Calculated properties

Task: estimate the r2SCAN result for W substituting for Hf in ScHf2B6 (space group P-31m) (1 in 12).
Answer: ΔE_sub 1.65 eV

Q: What does r2SCAN give for Tl₅Te₃ (space group I4/mcm, no. 140)?
A: The cell parameter a is 9.091 angstrom and the cell parameter along the c axis is 12.76 angstrom.
In experiments on it, a = 8.929, c = 12.607 Å (tetragonal, 298 K).

Q: What does PBEsol give for a P dopant on an As site in VPd₅As (space group P4/mmm, no. 123) (1 out of 4)?
A: The ΔE_sub is -0.57 eV.

Task: estimate the PBEsol result for ZrTiFe2 (space group P4/mmm).
Answer: elastic stiffness constant C13 116.3 GPa, elastic stiffness constant C33 344.3 GPa, elastic stiffness constant C44 53.89 GPa, ν_VRH 0.327, polycrystalline longitudinal elastic wave velocity vl 6.167 km s⁻¹ and polycrystalline shear wave velocity 3.130 km s⁻¹

Task: estimate the SG4 result for ordered Sr₂CaSn₀.₅Ge₀.₅Te₄ (space group C2/m, no. 12) (remark: doubtful: it includes the strain energy of another functional's geometry).
Answer: ΔEf -1.23 eV atom⁻¹

Q: What does PBEsol give for Nb₄Pd₈TlInGa₂ (space group Fmmm, no. 69)?
A: The bulk modulus is 176 GPa.

Task: estimate the PBEsol result for TaV₅C₄ (space group C2/m, no. 12).
Answer: electronic density of states near the Fermi level (within about 0.2 eV) 0.570 states/eV per atom, VRH shear modulus G 132.4 GPa, VRH-averaged elastic modulus E 337.0 GPa, ν_VRH 0.273, polycrystalline longitudinal elastic wave velocity vl 7.491 km s⁻¹ and polycrystalline shear wave velocity 4.185 km s⁻¹

Q: What does r2SCAN give for the (001) surface of TiAl12 (space group Im-3) (3.8 Å film)?
A: The vacuum work function is 4.21 eV.

Q: What does rSCAN give for In₃WO₃F₃ (space group R3, no. 146) (remark: doubtful: it includes the strain energy of another functional's geometry)?
A: The ΔEf is -1.96 eV atom⁻¹.

Q: What does r2SCAN give for an Au₂Sn₂Sb(010) slab (space group Cmc2₁, no. 36) (d_slab = 12.6 Å)?
A: The surface formation energy is 0.50 J/m².

Q: What does PBEsol give for a Rh₂Si(001) slab (space group Pnma, no. 62) (d_slab = 11.1 Å)?
A: The vacuum work function is 4.82 eV.

Task: estimate the WC result for Ta₂Mo₂Si₂BC₅ (space group P3m1, no. 156) (widely separated impurity pair).
Answer: electronic density of states near the Fermi level (within about 0.4 eV) 0.486 states/eV per atom

Task: estimate the HSE06 result for a film with its surfaces parallel to the (100) planes of Pd₇Ni₅ (approximately 11 Å thick, with Au on the outermost Ni sites) (remark: doubtful: the cells may be in different spin or electronic states, so their differences needn't come from the stated change).
Answer: net magnetic moment μ 0.56 μB per atom

Q: What does r2SCAN give for Ca₅P₃H (space group P6₃/mcm, no. 193)?
A: The cell parameter a is 8.245 angstrom and the cell parameter along the c axis is 6.555 angstrom.

Q: What does rev-vdW-DF2 give for a Bi dopant on a Se site (site 2 of 2) in ordered SnS₁.₅Se₀.₅ (space group P3m1, no. 156) (25% Bi doping)?
A: The calculated energy separation between the highest filled and lowest empty states is 0.000 eV.

Q: What does PBEsol give for Cd₂HgTe₃ (space group Cmc2₁, no. 36)?
A: The average volume per atom is 34.3 Å^3/atom.

Task: estimate the PET-OMAD-S (machine-learned potential) result for SrCaScAgTe₄ (space group P2/m, no. 10) (remark: doubtful: the cell and its end members may not have kept one structure).
Answer: mixing enthalpy with respect to P2/m Ca₂ScAgTe₄ and P2/m Sr₂ScAgTe₄ -9.420 meV atom⁻¹

Q: What does AM05+SOC give for MnAl₂ (space group Fddd, no. 70)?
A: The electronic density of states near the Fermi level (within about 0.4 eV) is 0.662 states/eV per atom, the maximum local spin moment is 1.184 Bohr magnetons and the maximum absolute local orbital moment is 0.045 Bohr magnetons.

Task: estimate the AM05 result for a neutral Sb antisite on the In site (next to 4 Sb) in ordered In₀.₆Ga₀.₄P₀.₄Sb₀.₆ (space group Cm, no. 8) (30-atom cell, chemical potentials of the pure elements) (remark: doubtful: it includes the strain energy of another functional's geometry).
Answer: energy of formation 1.19 eV

Q: What does HSE06 give for ScNbFeGe₂ (space group C2/m, no. 12) (remark: doubtful: the average over energy may be far from the value at the Fermi level itself, and can even change the other way)?
A: The electronic density of states near the Fermi level (within about 0.4 eV) is 0.480 states/eV per atom.

Task: estimate the PBEsol result for a ZrIrCoZn(110) slab (space group F4̄3m, no. 216) (d_slab = 4.3 Å).
Answer: electronic density of states near the Fermi level (within about 0.2 eV) 0.875 states/eV per atom

Task: estimate the r2SCAN+rVV10 result for a Ca₂MgNi₂(100) slab (space group Immm, no. 71) (d_slab = 10.3 Å) (remark: doubtful).
Answer: electronic density of states near the Fermi level (within about 0.2 eV) 0.481 states/eV per atom

Q: What does MACE-MPA-0 (machine-learned potential) give for Pt₄Ni₃Pd₃Cu₂ (space group I4/mmm, no. 139)?
A: The bulk modulus is 189 GPa.

Task: estimate the GAM result for SrMg₂Zn₂Ge₂ (space group R3̄m, no. 166).
Answer: electronic density of states near the Fermi level (within about 0.4 eV) 0.312 states/eV per atom

Q: What does r2SCAN give for a neutral O interstitial in In2TiO5 (space group Cmcm) (48-atom cell, from the pure elements)?
A: The energy of formation is 0.92 eV.

Q: What does HSE06 give for a neutral As vacancy (9-fold site) in HfZrGe2As2 (space group P4mm) (24-atom cell, from the pure elements) (remark: doubtful: it includes the strain energy of another functional's geometry)?
A: The energy of formation is 2.35 eV.

Q: What does HISS give for L21 ScCu₂Ga?
A: The calculated electronic band gap is 0.00 eV.

Task: estimate the r2SCAN result for neutral interstitial Ac in NaAcTe₂ (space group R3̄m, no. 166) (28-atom host supercell) (remark: doubtful).
Answer: total magnetization of the cell 0.464 Bohr magnetons and maximum local spin moment 0.032 Bohr magnetons

Q: What does HSE06 give for TiTaNi₂Al₄ (space group Pmm2, no. 25)?
A: The average volume per atom is 14.3 Å^3/atom.

Q: What does PBEsol give for YCuAs₂ (space group C2/m, no. 12)?
A: The electronic density of states near the Fermi level (within about 0.4 eV) is 0.208 states/eV per atom.

Task: estimate the PBEsol result for a Hf dopant on a Ti site in TiNbAlC (space group P3̄m1, no. 164) (1 out of 8) (remark: doubtful).
Answer: ΔE_sub 0.16 eV

Task: estimate the LDA result for a S dopant on a Cl site in CuH₃NCl (space group I2₁3, no. 199) (1 out of 8).
Answer: total magnetization of the cell 0.999 Bohr magnetons and maximum local spin moment 0.199 Bohr magnetons